With the bands' velocities (r2SCAN, with PBEsol's spin-orbit correction), we obtain for ScZr$_3$Pd$_4$Pt$_8$ [I4/mmm] (spin-orbit: if heavy) an unscreened plasma frequency (r2SCAN, spin-orbit corrected where applicable) of 3.17 eV.
Calculations on the (310) facet of ZnSb$_2$ [Pna2$_1$] with r2SCAN+rVV10 (remark: may be polar) yield a γ$_{surf}$ of 0.58 J m⁻².
With r2SCAN+U, we obtain for the (100) surface of NiCr2O7 [P-1] a γ$_{surf}$ of 0.22 J m⁻².
With r2SCAN meta-GGA, we obtain for OsPtBeSi [P21] a bulk modulus B$_0$ of 238 GPa.
With HSE06 hybrid DFT, we obtain for Ti3Po2O10 [P-4m2] a calculated band gap of 2.48 eV.
Calculations on GaGe$_2$Si$_4$As [R3m] (temperature: 300) with Boltzmann equation in PET-MAD, on a structure that the potential relaxed and DFT didn't yield a relative coherence contribution to the lattice thermal conductivity at 300 K (BTE, machine-learned potential) of 0.29 %, a MLIP-BTE ratio of four-phonon to total scattering for heat-conducting modes at T = 300 K of 7.3 %, a Λ$_{50}$ at 300 K (phonon BTE, MLIP) of 150.8 nm, a 300 K lattice thermal conductivity (LTC) along a from the Peierls–Boltzmann equation using a machine-learned potential of 56.03 W/mK, a MLIP-BTE κ$_l$ ∥ b at 300 K of 56.03 W/mK and a MLIP-based BTE lattice thermal conductivity along c at 300 K of 35.67 W/mK.
Calculations on Os$_2$TaAl [Fm-3m] with r2SCAN meta-GGA yield a net spin moment of 0.00 μ_B/atom.
With r2SCAN+rVV10, we obtain for ZnIn$_2$Mo$_3$N$_6$ [R3m] an E$_f$ of -0.37 eV atom⁻¹.